Simulation summary

- Y2MgSnN (P4/mmm, #123): r2SCAN plasma frequency 3.73 eV, rms Fermi velocity 5.30 ×10⁵ m/s, resistivity times mean free path 19.1 ×10⁻¹⁶ Ω m², lowest plasma frequency 3.66 eV, highest plasma frequency 3.87 eV, resistivity times mean free path along best axis 18.3 ×10⁻¹⁶ Ω m²
- Cr5Mn6Al (Cmmm, #65): r2SCAN plasma frequency 3.61 eV, rms Fermi velocity 3.43 ×10⁵ m/s, resistivity times mean free path 14.2 ×10⁻¹⁶ Ω m², lowest plasma frequency 2.70 eV, highest plasma frequency 4.67 eV, resistivity times mean free path along best axis 8.62 ×10⁻¹⁶ Ω m²